Q: What does r²SCAN+rVV10 give for Li-doped wurtzite ZnO with 8.33% cation substitution and compensating O vacancies on 4.17% of O sites (stress-free, one quasi-random Zn44Li4O46 cell, uniform polarization reversal through the layered hexagonal structure) (remark: this method missed its lab check; real films switch at far lower fields)?
A: The forward intrinsic coercive field (maximum-slope estimate from the switching path) is 15.1 MV/cm and the intrinsic Ec from the steepest slope of the path (backward) is 14.3 MV/cm.

Q: What does optB88-vdW//rev-vdW-DF2 give for the decomposition of AlCl* to Al* and Cl* on the (110) surface of RhAl, Al/Rh-terminated and precovered with 8.9 O per nm² (1.01 nm² cell) (remark: the same calculation in rev-vdW-DF2 missed its lab check on clean surfaces' barriers; the saddle has no imaginary mode on a rigid slab; the surface itself rearranges; the layer rearranges into a higher form than its reference, and a lower one may exist; may include a further rebuilding of the surface; any barrier to entering the layer is left out)?
A: The transition-state level on the energy profile, with the gas-phase reactant as zero is -2.93 eV.

Q: What does RPBE//rev-vdW-DF2 give for the reaction AlH3(N(CH3)3)* → AlH3* + N(CH3)3* on Al/Sc-terminated Al3Sc(111) precovered with 2.5 acac per nm² (2.03 nm² cell, acac: acetylacetonate) (remark: it may split as it lands; the barrier may be too high, as the path starts above the reactants' lowest state; the reactant is unbound in this method, so this means little)?
A: The activation energy from the adsorbed reactant is 0.53 eV.

Task: estimate the PBEsol ΔSCF on r²SCAN+rVV10 geometries result for an O atom (bonded to H and C, and to Cu of the surface; donating an H bond to O) of intact adsorbed acetylacetone (enol) on bare Cu(100) (coverage 0.99 per nm²) (remark: not checked against measurements).
Answer: core-level O 1s binding-energy shift (relative to O bonded to H and C in gaseous Hacac, after adding the adsorbate-free surface's work function) -1.82 eV

Task: estimate the HSE06 (partly with r²SCAN force constants) + T-matrix and Boltzmann transport result for Se on Si's site in diamond cubic Si [Fd-3m] (neutral, 1e20 defects/cm³) (remark: the same calculation in r2SCAN missed its lab check; rough, as its electronic state depends on the k-points; the force constants are rough).
Answer: reduction in lattice thermal conductivity at room temperature 60 % and excess thermal resistivity at room temperature 8.6 m K/kW

Q: What does RPBE on r²SCAN geometries give for the recoil ejection of Cl from the surface of initially bare GaAs(110), then modified (added Cl: 1.5 per nm²) (kick along the outward normal to the Cl atom, which has 1 Cl-Ga bond to the surface and is outermost, 1.35 nm² cell at 0 K) (remark: not checked against measurements)?
A: The rigid dissociation energy for loss of neutral Cl (no atoms relaxed) is 3.74 eV.

Task: estimate the HSE06 on r²SCAN geometries result for an O atom (bonded to 1 In and 3 Ga; to 2 In and 2 Ga without the defect; 2.50 Å from the defect) at an O vacancy (charge +2; the missing O was bonded to 1 In and 2 Ga; nearest metals In at 2.3 Å, Ga at 2.5 Å, Ga at 2.9 Å, Ga at 3.1 Å and Ga at 3.3 Å) in amorphous indium-gallium oxide (1:5 In:Ga) (remark: such values missed their lab check; a learned potential made the glass; includes a lasting rearrangement of the glass).
Answer: ¹⁷O quadrupole coupling constant (C_Q) 1.96 MHz

Task: estimate the r²SCAN on HSE06 geometries result for a defect pair of Zr replacing Al and the H interstitial in 2H-AlN (charge -1, spin 1/2, about Cs symmetry, nucleus: N with 3 Al at 1.84 to 1.85 Å and 1 Zr at 2.20 Å, 2.2 Å from the atom with the most spin).
Answer: CQ(¹⁴N) -0.93 MHz and spin-up minus spin-down electron count in the atom's Voronoi cell 0.042 electrons

Q: What does r²SCAN ΔSCF on HSE06 geometries give for a Ga atom (bonded to 3 N at 1.88 Å and 1 H at 1.93 Å; bonded to the added H; 1.7 Å into the GaN from the interface at the Ga face (0001) of GaN) at interstitial H (charge +1; 0.2 Å into the Al0.25Ga0.75N from the interface at the Ga face (0001) of GaN) in a stack of epitaxial Al0.25Ga0.75N on GaN(0001) with no misfit strain relaxation (remark: atoms' shifts narrowly missed their lab check; one small model of the interface; the alloy is an ordered stand-in)?
A: The Ga 2p CLS vs. the same atom with the defect absent is 1.12 eV.

Q: What does HSE06 give for the hydrogen interstitial (H_i) in the vicinity of the bixbyite In2O3(001)–amorphous Al2O3 interface (1.2 Å into the amorphous Al2O3 from interface 1, bonded to 1 O at charge +1, bonded to 2 In at charge -1) (remark: one site in one model; one charge is only metastable; its depth differs with its charge; this method missed its lab check)?
A: The thermodynamic charge transition level ε(+1/-1) above the valence-band maximum of bixbyite In2O3 is 3.81 eV, the transition level below conduction band of bixbyite In2O3 (+1/-1) is -1.21 eV, the thermodynamic transition level ε(+1/-1) relative to the valence band maximum of amorphous Al2O3 is 3.93 eV and the thermodynamic transition level (+1/-1), energy below the conduction band minimum of amorphous Al2O3 is 1.50 eV.

Q: What does HSE06 on r²SCAN geometries give for a Ga atom (bonded to 4 O; 3.60 Å from the defect) at an O vacancy (charge 0; the missing O was bonded to 3 Ga; nearest metals Ga at 1.4 Å, Ga at 1.7 Å, Ga at 2.4 Å, Ga at 3.5 Å and In at 3.6 Å) in amorphous In-Ga-Zn oxide (In:Ga:Zn = 1:4:1) (remark: such values missed their lab check; a learned potential made the glass)?
A: The C_Q(⁷¹Ga) is -18.5 MHz.

Task: estimate the rev-vdW-DF2 result for an ordered monolayer of the amine C6H7N (R-NH2 → RNH2*, R = phenyl) on clean rutile GeO2 (110) surface (remark: not checked against measurements; sensitive to the slab's thickness; a small difference, which magnifies errors; at one density or more, not every molecule is bonded to the surface).
Answer: reaction energy per additional molecule as coverage goes from 2.80 to 3.74 nm⁻² (negative if favourable) -0.7 eV and reaction energy per additional molecule as coverage goes from 3.74 to 4.20 nm⁻² (negative if favourable) -0.5 eV

Q: What does r²SCAN give for ruthenium at the coincidence-lattice interface of molybdenum (110) with the tantalum-terminated (0001) face of WC-type TaN (one solute atom per 1.05 nm², matched at 15:14 surface cells, rotated by 0.4°, TaN strained by 1.4% and -0.7%) (remark: this method missed its lab check; an idealized interface, with no sites tried inside the TaN; the host has moments that may be an artifact)?
A: The free-surface minus interface segregation energy per solute atom (Rice-Wang, negative = embrittling), with the solute on the TaN fracture surface is -0.43 eV and the solute-induced change in the work of separation per unit area, with the solute left on the TaN fracture surface is -0.07 J/m^2.

Q: What does r²SCAN-D4/SMD//B3LYP-D4 give for the oxidation of the Si–Si bond in the silicon cluster model Si(OH)3–SiF3 by aqueous peracetic acid (3 further explicit waters, etchant at 1 mol/L, multistep oxidation) (remark: this method missed its lab check)?
A: The complexation free energy at 25 °C (reactant complex minus separated reactants) is 3.2 kJ/mol, the first transition-state free energy with respect to infinitely separated reactants (silicon–oxygen bond formation and hydrogen transfer, 25 °C) is 12.1 kJ/mol, the ΔG(INT) vs. separated reactants (bond intact, 25 °C) is -6.3 kJ/mol, the Gibbs free energy change from the separate reactants to transition state 2 (Si–O bond formation, Si–Si and O–O bond rupture, H transfer) at 25 °C is -15.7 kJ/mol and the Gibbs free energy of the product complex relative to the separated reactants at 25 °C is -570.7 kJ/mol.

Q: What does rev-vdW-DF2 give for CH3CH2CHC(a) → CH3CHCHC(a) + H(a) on the Al-terminated (10-11) face of Ni2Al3 (remark: this method missed its lab check)?
A: The activation energy from the adsorbed reactant is 1.01 eV.

Q: What does r²SCAN+rVV10 give for the reaction O-Mg(EtCp)* + O3 → O-Mg(EtCpO3)* (oxidant's insertion; following O-H* + Mg(EtCp)2 → O-Mg(EtCp)* + EtCpH; the grafted Mg is bonded to one O and one OH of the surface) on α-cristobalite SiO2(101) terminated by 4.9 non-geminal single silanol groups per nm² (1.63 nm² cell)?
A: The smaller of the two new carbon–oxygen bond lengths in the product structure is 1.45 Å and the larger of the two new carbon–oxygen bond lengths in the product structure is 1.46 Å.

Q: What does r²SCAN on r²SCAN+rVV10 geometries give for the reaction Al-O + H2 → Al-H + H-O of one molecule with one Al-O bond in LaAlO3 (amorphous) (at one 1.78 Å bond picked for a low transition state, with the attacked Al bonded to 4 O, and the leaving O to 3 Al and 1 La at angles of 91°, 92° and 175° to the bond) (remark: barely checked against measurements; a learned potential made the glass; probably about 0.2 eV too low, to judge by coupled cluster on molecules; the search is unsure in glasses with a metal; the attacked bond doesn't fully break)?
A: The ETS (vs. free gas + empty glass) is 1.00 eV and the activation energy Ea from the lowest-energy pre-reaction state at the bond is 0.90 eV.

Q: What does transition-state theory on HSE06-D3(BJ)//r²SCAN+rVV10 give for the reaction OH* + NH3 → NH2* + H2O (surface group's replacement) on non-crystalline InGaZnO4 bearing 6.9 surface OH groups per nm² (1.16 nm² cell) (remark: not checked against measurements; a higher saddle may lie on the way; one patch of a glass that a learned potential made; the barrier may be largely the molecule's release from another site; the products lie above the transition state)?
A: The lg(k/s⁻¹) for passage over the barrier from the adsorbed state at 400 °C is 6.0.

Task: estimate the HSE06 on r²SCAN geometries result for an O atom (bonded to 1 In and 2 Ga; 2.51 Å from the defect) at interstitial H (charge -1; as H on metal; nearest metals Ga at 1.6 Å, Ga at 2.0 Å, Ga at 2.9 Å, Ga at 3.0 Å and In at 3.1 Å) in amorphous In-Ga oxide (In:Ga = 1:2) (remark: such values missed their lab check; a learned potential made the glass; usually not the lowest form at this charge).
Answer: ¹⁷O quadrupole coupling constant (C_Q) 5.52 MHz

Q: What does r²SCAN with HSE06 band edges give for Cd on Hf's site in HfZrO4 [P21] (an ordered alloy) (remark: a charge may not be stable; the host's gap may be too narrow; the carriers probably lie mostly on the host's atoms)?
A: The acceptor ionization energy (−/0) is 0.95 eV, the (−/0) level's depth below the conduction band minimum is 4.76 eV, the (2−/−) level relative to the valence band maximum is 1.13 eV and the (2−/−) level's depth below the conduction band minimum is 4.58 eV.

Q: What does HSE06 give for an O vacancy holding one H (charge 0; as H on metal; the missing O was bonded to 1 Ga and 3 Zn; nearest metals Zn at 1.6 Å, Ga at 1.9 Å, Zn at 2.3 Å, Zn at 2.3 Å and Ga at 3.2 Å) in amorphous gallium-zinc oxide (1:5 Ga:Zn) (remark: not checked against measurements; a learned potential made the glass; it may ionize in a larger cell)?
A: The ΔE vs. the mean of the q+1 and q−1 charge states (state q never stable if ΔE > 0) is 0.63 eV.

Task: estimate the r²SCAN+rVV10 result for ZrO2 (Pca2₁) ((011) film at -3% biaxial strain, uniform polarization reversal through the tetragonal structure) (remark: this method missed its lab check; real films switch at far lower fields).
Answer: forward intrinsic coercive field (maximum-slope estimate from the switching path) 9.4 MV/cm and intrinsic Ec from the steepest slope of the path (backward) 9.1 MV/cm

Q: What does DD-PBE0 on HSE06 geometries give for a defect pair of Sn replacing Ga and the F interstitial in wurtzite GaN (charge +1, spin 1/2, about C1 symmetry, nucleus: Ga with 4 N at 1.94 to 1.95 Å, 1.95 Å from the atom with the most spin)?
A: The e²qQ/h for ⁶⁹Ga is 16.5 MHz and the spin-up minus spin-down electron count in the atom's Voronoi cell is -0.006 electrons.

Task: estimate the HSE06 on r²SCAN geometries result for an O atom (bonded to 4 Zn at 1.99 to 2.05 Å) in amorphous indium-zinc oxide (1:5 In:Zn) (defect-free, quenched sample 4) (remark: such values missed their lab check; a learned potential made the glass; the sign means little, as η is near 1).
Answer: ¹⁷O quadrupole coupling constant (C_Q) -1.46 MHz